First-principles data

The reaction O-[C4H12NSi]* + MoCl5 → O-MoCl4* + [C4H12NSi]Cl at a full inhibitor layer of bis(dimethylamino)dimethylsilane (bound by SiMe2(NMe2)2 + H* → SiC4H12N* + C2H7N; 2.1 per nm²) on amorphous SiO₂ with 4.1×10¹⁴ OH/cm² (10 Pa gas pressure, 1.45 nm² cell) was studied in transition-state theory on optB88-vdW//r2SCAN+rVV10 (remark: not checked against measurements; one patch of a glass that a learned potential made; the slab has a lower form; with estimated vibrations), where its common logarithm of the forward reaction rate coefficient (per second, from the adsorbed state) at 400 °C equals -6.0. Within optB88-vdW on rev-vdW-DF2 geometries, an ordered monolayer of the sulfonic acid C4H10O3S (R-SO3H → RSO3* + H*, R = butyl, H* on a surface anion) on bare α-Al2O3(0001) (remark: not checked against measurements; a small difference, which magnifies errors) is found to have a differential reaction energy per molecule from 2.56 to 3.41 molecules/nm² (negative = favorable) of -3.4 eV and a differential reaction energy per molecule from 3.41 to 5.11 molecules/nm² (negative = favorable) of -2.0 eV. the aqueous cleavage of the Si-C bond of Si(OH)3-C2H5 (a cluster model of a low-k film, as made or after a plasma) by HF (microsolvated by 3 extra waters, 1 mol/L etchant, associative route) was studied in DLPNO-CCSD(T)/CBS//B3LYP-D4 plus ωB97M-V/SMD solvation (remark: this method missed its lab check), where its overall free-energy barrier ΔG‡ (25 °C, largest climb from the reactants or any earlier minimum) equals 171.3 kJ mol⁻¹ and its decadic logarithm of the Eyring–Polanyi rate per bond in s⁻¹ at 25 °C with etchant at 1 mol dm⁻³ equals -17.2. The etch step (*Si)3Si(CH3) + HF(g) → (*Si)2SiF(CH3) + *SiH (HF breaking the Si-Si back bond) on CH₃-Si(111) (every atop Si site bearing one CH₃) (supercell cross-section 1.15 nm²) was studied in r2SCAN+rVV10, where its Si-F distance at the transition state (a bond that the reaction forms) equals 2.97 Å, its Si-H distance at the transition state (a bond that the reaction forms) equals 1.62 Å, its scissile F–H bond length in the transition structure equals 1.56 Å, its TS bond distance of the Si–Si bond cleaved in the reaction equals 2.85 Å and its TS imag. freq. (lower limit) equals 513 cm^-1. A Ga atom (neighbours O at 1.79, 1.85 and 1.88 Å; H at 1.58 Å; nearest metal Zn at 2.93 Å; 1.58 Å from the defect) at an O vacancy holding one H (charge -1; as H on metal; the missing O was bonded to 2 In and 2 Ga; nearest metals Ga at 2.1 Å, In at 2.4 Å, Ga at 2.4 Å, In at 2.8 Å and In at 3.2 Å) in a-InGaZnO₄ (cooling rate 270 K/ps) was studied in HSE06 ΔSCF on r2SCAN geometries (remark: not checked against measurements; a learned potential made the glass; it may ionize in a larger cell; metals trap two of the electrons, and in HSE06 such forms are almost never as stable as charge +1; includes a lasting rearrangement of the glass; without the cell's charged background, about 0.2 eV higher per unit of positive charge), where its Ga 2p binding energy relative to the average for gallium in the defect-free film equals -0.81 eV. An As atom occupying a Hf lattice site (As_Hf) in monoclinic HfO₂ (defect charge of -1) was studied in r²SCAN, where its As off-centering distance d_off equals 0.37 Å. Within harmonic transition-state theory on r2SCAN+rVV10//rev-vdW-DF2, SiHCl₃* dissociation to SiHCl₂* + Cl* at the (111) surface of copper (remark: the same calculation in rev-vdW-DF2 missed its lab check on barriers) is found to have a 200 °C forward rate constant, log10(k/s⁻¹) of 5.8, a 300 °C forward rate constant, log10(k/s⁻¹) of 7.0, a 400 °C forward rate constant, log10(k/s⁻¹) of 7.9, a common logarithm of the rate constant of the back reaction in s⁻¹ per site, at 300 °C and unit coverages of -1.4 and a log10 of the reaction probability per incident gas molecule at 300 °C of -4.8. Zr(CH2)(CH3) adsorbed on Si-terminated ZrSi2(021) (axes c < a < b) was studied in rev-vdW-DF2, where its maximum C-H bond length within the adsorbate equals 1.16 Å and its d(Zr–H) in the adsorbate equals 2.24 Å. Al-doped antipolar orthorhombic Pbca Hf₀.₅Zr₀.₅O₂ with 12.5% Al on the cation sites and 3.12% charge-compensating O vacancies on the O sites (stress-free, Hf₁₄Zr₁₄Al₄O₆₂ SQS supercell, one configuration) was studied in r2SCAN+rVV10, where its effective coordination of Al atoms equals 5.2, its mean Al bond length equals 1.932 Å, its effective coordination of Hf atoms equals 6.5, its mean Hf bond length equals 2.114 Å, its effective coordination of Zr atoms equals 6.7 and its mean Zr bond length equals 2.141 Å. Within LAK, VCoB₃ (Cmcm) (at the r2SCAN equilibrium geometry, lattice constants ordered c < a < b) is found to have a ρ₀λ product along a (constant mean free path approximation) of 11.2 ×10⁻¹⁶ Ω m², a b-axis ρ₀λ figure of merit in the constant-mean-free-path approximation of 29.3 ×10⁻¹⁶ Ω m², a ρλ along the c axis at constant λ of 10.5 ×10⁻¹⁶ Ω m² and a ρλ product (constant mean free path, from the direction-averaged conductivity) of 13.7 ×10⁻¹⁶ Ω m². single Ag atom on freestanding pristine monolayer 1T-SnS₂ was studied in HSE06+rVV10 on r2SCAN+rVV10 geometries (remark: the same calculation in r2SCAN+rVV10 missed its lab check), where its E_bind at the most favourable binding site, free-atom reference, positive when bound equals 1.53 eV and its transition-state energy relative to the isolated atom, for passage through the sheet equals 1.33 eV. Within optB88-vdW//rev-vdW-DF2, Al–Cl bond cleavage in Al(CH₃CH(CH₃)O)Cl₂* to give Al(CH₃CH(CH₃)O)Cl* and Cl* on the Al-terminated γ-TiAl(110) surface (remark: the same calculation in rev-vdW-DF2 missed its lab check; the top lies below the separated reactants or products) is found to have an activation energy from the adsorbed reactant of 0.29 eV and a TS energy vs. gas-phase reactant of -2.38 eV.